Simulation summary

Compound, Space group, Case, Theory, Remark, ²⁹Si isotropic hyperfine coupling constant [MHz], Anisotropic HF interaction constant b for ²⁹Si (defined by A∥ = a + 2b) [MHz]
Si (silicon), -, "F(i)-S(Si) associate, charge 0, spin 1/2, about Cs symmetry, nucleus: Si with 4 Si at 2.36 to 2.37 Å, 5.88 Å from the atom with the most spin, mean of 2 alike", DD-PBE0 on HSE06 geometries, probably depends on the cell's size; sensitive to the k-mesh; the isotropic part lacks core polarization, -21.5, -0.30
3C-silicon carbide, "F-43m, No. 216", "Co(Si) center, 3C polytype, charge 0, spin 1/2, about Cs symmetry, nucleus: Si with 4 C at 1.86 to 1.89 Å, 3.13 Å from the atom with the most spin", DD-PBE0 on HSE06 geometries, the isotropic part lacks core polarization, -19.6, -1.70
sinoite (disilicon dinitride oxide), -, "F(O)-B(Si) associate, charge -1, spin 1/2, about C1 symmetry, nucleus: Si with 1 F at 1.69 Å and 3 N at 1.79 to 1.91 Å, with the most spin", r2SCAN on HSE06 geometries, this charge is never the stable one; the isotropic part lacks core polarization, -1022, -44.4
HfSiO4, I41/amd, "Ti on Hf's site, charge -1, spin 1/2, about D2d symmetry, nucleus: Si with 4 O at 1.61 to 1.63 Å, 3.6 Å from the atom with the most spin, mean of 4 alike", hybrid DFT (HSE06), the isotropic part lacks core polarization, 0.89, 0.26
low quartz (silica), -, "S(O)-C(Si) associate, charge -1, spin 1/2, about C1 symmetry, nucleus: Si with 4 O at 1.61 to 1.63 Å, 2.62 Å from the atom with the most spin", DD-PBE0 on HSE06 geometries, "a lower, rearranged state exists; the isotropic part lacks core polarization", -5.04, -1.56
ZrSiO4 (zirconium silicate), "I41/amd, No. 141", "H(i)-Y(Zr) associate, charge -1, spin 1/2, about C1 symmetry, nucleus: Si with 4 O at 1.59 to 1.68 Å, 3.9 Å from the atom with the most spin", PBEsol on HSE06 geometries, this charge is never the stable one; the isotropic part lacks core polarization, -5.82, -0.36
zincblende Si0.5Ge0.5, -, "Vac(Si)-Sn(Ge) associate, an ordered alloy, charge 0, spin 1, about C3v symmetry, nucleus: Si with 4 Ge at 2.40 Å, 5.99 Å from the atom with the most spin, mean of 6 alike", r2SCAN on HSE06 geometries, the ground state is unsure; probably depends on the cell's size; the isotropic part lacks core polarization, -2.20, -0.87
β-silicon nitride, -, "Hg(Si) center, charge -3, spin 1/2, about Cs symmetry, nucleus: Si with 4 N at 1.65 to 1.77 Å, 2.9 Å from the atom with the most spin, mean of 2 alike", hybrid DFT (HSE06), this charge is never the stable one; the isotropic part lacks core polarization, 4.67, -0.51